dissociative attachment process e + HfCl(NH3) → Cl⁻ + Hf(NH3) in the gas phase
functional: CCSD(T)//ωB97X-D3(BJ)
remark: not checked against measurements
thermochemical onset at 0 K: 2.07 eV

Al(CH3)2* fragmentation step giving Al(CH3)* + CH3* on an Al3Sc(111) slab with an Al/Sc mixed termination
functional: harmonic transition-state theory on optB88-vdW//rev-vdW-DF2
remark: the same calculation in rev-vdW-DF2 missed its lab check on barriers
log10 of the rate constant of the forward reaction in s⁻¹ at 200 °C: 3.3
log10 of the rate constant of the forward reaction in s⁻¹ at 300 °C: 4.9
log10 of the rate constant of the forward reaction in s⁻¹ at 400 °C: 6.0
log10 of the reverse rate coefficient in s⁻¹ per surface site at 300 °C, for unit coverages of the reacting species: 5.5

Au (Fm-3m), Co on Au's site
functional: RPBE + defect scattering theory
remark: the functionals differ widely
residual resistivity per atomic percent in the dilute limit: 1.59 μΩ cm per at.%

magnesium oxide (MgO), Mg-site Pt (PtMg), atoms exchanged with reservoirs of the pure elements
functional: r2SCAN with HSE06 band edges
remark: not checked against measurements
ΔHf (EF = E_VBM + Eg/2): 7.46 eV
favored charge state for the Fermi level at the gap center: 1 e

polar orthorhombic (Pca2_1) HfO2, Al on 12.5% of cation sites, Ti on 6.25% of cation sites, compensating O vacancies on 3.12% of O sites, zero external stress, random alloy modelled by one Hf26Al4Ti2O62 SQS
functional: r2SCAN+rVV10
remark: the polar phase is strongly distorted
volume per cation site: 32.43 Å³
mean polar off-site displacement of the anion sublattice from fluorite: 0.165 Å

Rh adatom on freestanding 1H-MoS2 (monolayer, ε = 2% biaxial tension) with one S vacancy on each side, nearest to each other
functional: HSE06+rVV10 on r2SCAN+rVV10 geometries
remark: not checked against measurements; leaving the opening costs more
Eb for penetration through the sheet, from the landing site: 1.31 eV

free pair of neutral palladium atoms, lowest state found, E(AB) − E(A) − E(B)
functional: scalar-relativistic LDA
remark: not checked against measurements
pair potential V(r) at r = 0.8 Å: 566.1 eV
pair potential V(r) at r = 0.9 Å: 338.2 eV
pair potential V(r) at r = 1 Å: 209.8 eV
pair potential V(r) at r = 1.1 Å: 133.6 eV
pair potential V(r) at r = 1.2 Å: 85.05 eV
pair potential V(r) at r = 1.3 Å: 53.62 eV

PCl3/α-cristobalite SiO2(101), surface groups: 2.4 OSiMe3 nm⁻² + 2.4 OH nm⁻², 0.61 intact molecules per nm²
functional: HSE06-D3//r2SCAN+rVV10
remark: not checked against measurements; distant slab atoms move, so it may depend on the cell's size; one of several forms of this termination
energy of adsorption, negative when adsorption is favorable: -0.48 eV

cleavage of the Si–Si bond in the Si cluster model SiH2(OH)-SiH3 by aqueous OH⁻, 3 additional explicit water molecules, 1 M etchant, associative mechanism
functional: PBE0-D3(BJ)/SMD//B3LYP-D4
remark: this method missed its lab check
activation free energy at 25 °C (largest rise from the reactants or any earlier minimum): 53.0 kJ mol⁻¹
base-10 logarithm of the per-bond Eyring rate in s⁻¹ at 25 °C and an etchant concentration of 1 mol L⁻¹: 3.5

SiH2F/Rh(111)
functional: optB88-vdW//rev-vdW-DF2
remark: the same calculation in rev-vdW-DF2 missed its lab check; some starts fell apart, so it may be short-lived
ΔEf (vs. HF(g), SiH4(g), H2(g)): -2.24 eV

Al2O3/As-terminated In0.5Ga0.5As(001), Al atom (bonded to 6 O at 1.86 to 2.15 Å; 3.0 Å into the amorphous Al2O3 from the interface) in a stack
functional: r2SCAN ΔSCF on HSE06 geometries
remark: atoms' shifts narrowly missed their lab check; one small model of the interface; the alloy is an ordered stand-in; the frozen core made Al's shifts 12% off in test molecules
EB − ⟨EB⟩ for Al 2p (average taken inside the amorphous Al2O3): -0.17 eV

clean (110)-oriented RuAl surface, surface Al atom (bonded to 6 Ru and 3 Al, and to N of the adsorbate; 0.1 Å above the adsorbate-free surface's top heavy atom) beside reacted Sn(NMe2)4 (split into C6H18N3Sn (on Al and Ru) and C2H6N (on Al and Ru)), adsorbed at an areal density of 1.00/nm²
functional: r2SCAN ΔSCF on r2SCAN+rVV10 geometries
remark: its lab check passed, but had no case like this; its calibration, in a metal, may not carry over; other products may be lower
Fermi-referenced Al 2p3/2 XPS binding energy calibrated to a single measured peak: 72.07 eV

cyclo[C(C(C)(CH2))CHCHC(CO)CHCH] adsorbate on the (10-11) surface of ruthenium
functional: optB88-vdW//rev-vdW-DF2
remark: the same calculation in rev-vdW-DF2 missed its lab check
ΔEf (vs. CH4(g), H2O(g), H2(g)): 8.16 eV

OH adsorbed on bare bixbyite In2O3(111), coverage 0.56 per nm², intact
functional: ωB97M-V//r2SCAN+rVV10
remark: not checked against measurements
energy of adsorption, negative when adsorption is favorable: -1.69 eV

gas-phase dissociative electron attachment e⁻ + SnMe3(NMe2) → SnMe2(NMe2) + CH3⁻
functional: ωB97M-V//ωB97X-D3(BJ)
remark: not checked against measurements
thermochemical onset at 0 K: 2.78 eV

the gas-phase dissociative electron attachment e⁻ + Fe(C4H6)(CO)2 → Fe(CO)2⁻ + 1,3-C4H6, ligand: butadiene
functional: B2GP-PLYP-D3(BJ)//ωB97X-D3(BJ)
remark: not checked against measurements; a ground state's spin is unsure; spin-contaminated
thermochemical onset at 0 K: 1.34 eV

bromine-covered germanium (111) surface, reaction H(g) + Br* → HBr(g) (abstraction by a radical) at a surface Ge atom, lateral cell area of 1.25 nm²
functional: r2SCAN+rVV10
remark: this method missed its lab check on barriers; no saddle was found
energy barrier measured from the start of the path: 0.00 eV
energetic span of the reaction path, desorption included (largest rise from any state to a later one): 0.36 eV

InP (F-43m), slip by 1/2[1-10] on (111), in the shuffle set
functional: r²SCAN
remark: not checked against measurements
unstable stacking fault energy γ_usf with in-plane relaxation also allowed: 904 mJ/m²
fractional slip displacement at the energy maximum, with lateral as well as normal relaxation: 0.5

corundum V2O3 (R-3c)
functional: optB88-vdW//rev-vdW-DF2
remark: not checked against measurements; open d shells are described poorly without a U
Gibbs energy of formation, harmonic approximation, 200 °C, O2 pressure 1 bar, from solid V: -2.240 eV/atom
Gibbs energy of formation, harmonic approximation, 300 °C, O2 pressure 1 bar, from solid V: -2.181 eV/atom
Gibbs energy of formation, harmonic approximation, 400 °C, O2 pressure 1 bar, from solid V: -2.122 eV/atom

gadolinium-doped Hf0.5Zr0.5O2 in the polar Pca2_1 phase, Gd on 6.25% of cation sites with compensating V_O on 1.56% of O sites, ε_biax = -2%, (111) film, one Hf15Zr15Gd2O63 SQS, monodomain, axes: 1 long, 3 along P (P = 0 in fluorite)
functional: r2SCAN+rVV10
remark: not checked against measurements
effective thin-film piezoelectric coefficient d33,f (substrate-clamped, along the surface normal): -3.91 pm/V

gas-phase reaction e + TaO2I → TaO2 + I⁺ + 2e
functional: PBE0-D3(BJ)//ωB97X-D3(BJ)
remark: not checked against measurements; includes a large, rough spin-orbit shift
thermochemical onset at 0 K: 13.54 eV

low-density a-InGaZnO4 (ρ = 5.53 g/cm³), O atom (of a hydroxyl; neighbours Zn at 1.93 Å (which has 4 O), Zn at 1.98 Å (5 O); H at 0.973 Å; 0.97 Å from the defect) at interstitial H (charge -1; as a hydroxyl; nearest metals Zn at 2.4 Å, Zn at 2.6 Å, In at 2.8 Å, Zn at 3.2 Å and In at 3.3 Å)
functional: r²SCAN
remark: such values missed their lab check; a learned potential made the glass; metals trap two of the electrons, and in HSE06 such forms are almost never as stable as charge +1
¹⁷O quadrupolar coupling constant C_Q: -6.17 MHz
EFG asymmetry parameter η: 0.68

gas-phase dissociative electron attachment e⁻ + TiCl2(NMe2) → TiCl(NMe2) + Cl⁻
functional: B2GP-PLYP-D3(BJ)//ωB97X-D3(BJ)
remark: not checked against measurements
thermochemical onset at 0 K: 1.45 eV

hydrogenated amorphous silicon nitride (SiN:H) with 20% H (modelled as Si44N62H26), reaction Si-H + H2 → Si-H + H2 of one molecule with one Si-H bond, at one 1.48 Å bond picked as typical, with the attacked Si bonded to 1 H and 3 N, and the leaving H to 1 Si, before the molecule comes
functional: r2SCAN+rVV10
remark: the glass is a bond-switching model
Bader atomic charge Q of the attacked silicon centre: 2.99 e
leaving H Bader charge: -0.67 e